RbSbClF3 (P-1) by r2SCAN → 3p orbital population per Cl atom (occupied states) 5.6, occupied Cl 3p band center relative to the valence band maximum -1.12 eV, 2p orbital population per F atom (occupied states) 5.6, occupied F 2p band center relative to the valence band maximum -3.72 eV
Cu2MgMn4P6O24 (P1) by r2SCAN+U → electron effective mass along a direction 9° from [110] 1.8 m₀, electron effective mass along a direction 10° from [1−10] 2.6 m₀, electron mass 4° off the ab-plane normal 34 m₀
RuSbTe (Pmn21) by r2SCAN → reflectance at a wavelength of 450 nm 49 %, reflectance at a wavelength of 550 nm 44 %, reflectance at a wavelength of 633 nm 42 %, reflectance at a wavelength of 650 nm 41 %
Cu3AgF7 (P-1) by r2SCAN → C44 28.2 GPa, C55 21.2 GPa, C66 24.1 GPa, C14 -5.3 GPa, C15 -2.4 GPa, C16 -29.5 GPa
ScAgSrTe3 (Cmcm) by r2SCAN+rVV10 shifted to the HSE06 gap → calculated absorption onset energy minus bandgap 0.30 eV, direct absorption edge (α = 10 μm⁻¹) 2.16 eV, absorption coefficient at 589 nm from direct transitions 7.0 per μm, ideal PCE at 0.5 μm absorber thickness (direct transitions only) 23.1 %
CuNi3Sc4 (P4/mmm) by r2SCAN → unscreened Drude ħω_p 5.48 eV, lowest of the three principal unscreened plasma energies 3.94 eV, lowest plasmon energy 13.36 eV, −Re(ε)/Im(ε) at a wavelength of 633 nm 0.16, percentage of solar radiation absorbed by an opaque slab 40 %, T_lum (film thickness 10 nm) 51 %
AlZn3Hf2 (P63/mmc) by r2SCAN → Fermi-level DOS projected onto Hf 5d orbitals (per eV per Hf atom) 1.03, Fermi-level DOS projected onto Zn 3d orbitals (per eV per Zn atom) 0.019, Fermi-level DOS projected onto Al 3p orbitals (per eV per Al atom) 0.26
Au2CaBaP2 (P-3m1) by r2SCAN → Im ε_inter at ħω = 3 eV 13, Im ε_inter at ħω = 5 eV 8.0
Pd12WMg3 (P4/mmm) by r2SCAN → real part of the dielectric function at 633 nm -8.8, imaginary dielectric function ε_2(633 nm) 24
Sn2MnHf5 (I4/mcm) by r2SCAN → mean atoms-in-molecules (AIM) basin volume for Hf 17.6 Å³, mean atoms-in-molecules (AIM) basin volume for Mn 19.9 Å³, mean atoms-in-molecules (AIM) basin volume for Sn 29.7 Å³
Sn2Cu2Ca (C2/m) by r2SCAN → K_0 69 GPa
RbBS3 (P21/c) by r2SCAN → electron effective mass at 5° from the c axis 1.6 m₀, effective electron mass in the b direction 3.3 m₀, m_e* (5° from a*) 4.3 m₀